DFT results

CdTi/a-ZrO2 gate stack | r2SCAN meta-GGA (remark: a learned potential made the glass) | work function of the parted electrode: 3.485 eV | unrelaxed work of separation: 2.275 J/m²
BeO(10-10)/Si(100) | HSE06 hybrid DFT (remark: this method missed its lab check) | valence offset (film less substrate): -4.56 eV
Ir(001)/YF3(111) | r2SCAN+rVV10 (remark: this method failed a lab check: a work of adhesion's change between two substrates) | work of separation: 0.67 J/m² | work of adhesion (at most twice the metal's surface energy): 0.67 J/m² | contact angle: 144 degrees
I4/mmm Y2BiO2(103) on Pnma CuSbS2(001) | r2SCAN+rVV10 (remark: this method failed a lab check: work of separation) | work of separation: 0.72 J/m²
Zr3O(10-11) on a RbErS2(10-14) substrate | r2SCAN+rVV10 | shortest distance across: 2.61 Å | interface dipole: 1.03 eV
KLaS2(10-14) on an Y3Al5O12(100) substrate | r2SCAN+rVV10 | work of separation: 1.04 J/m² | shortest distance across: 2.17 Å | interface dipole: -0.77 eV
Ga2AsP(100) [zincblende (110)]/CuInS2(110) | r2SCAN+rVV10 with HSE06 band edges (remark: not checked against measurements) | valence offset (film less substrate): 0.40 eV | conduction offset (film less substrate): 0.97 eV
WSi2(001) on a LaNi2(100) substrate | r2SCAN+rVV10 | work of separation: 3.95 J/m² | shortest distance across: 2.20 Å | contact potential: 1.77 eV
I4/mcm Ta2Si(101) on Cmcm NiB(111) | r2SCAN+rVV10 | work of separation: 4.28 J/m² | shortest distance across: 2.05 Å | contact potential: -1.31 eV
cubic HfO2(110) on a Ni(110) substrate | r2SCAN+rVV10 (remark: it rests on a soft mode; this method missed its lab check) | static permittivity of the film along the normal: 32.5
LaRh3 on ZnTe(001) | r2SCAN with HSE06 band edges (remark: this method failed its lab check) | electron barrier: 0.38 eV | hole barrier: 1.58 eV
CaSnO3/Pb0.5Ca0.5ZrO3 heterojunction grown on CaSnO3(001) | a dielectric-dependent hybrid + spin-orbit coupling | hole barrier from the first layer into the second: -1.824 eV | calculated first layer's gap: 4.986 eV | calculated second layer's gap: 4.290 eV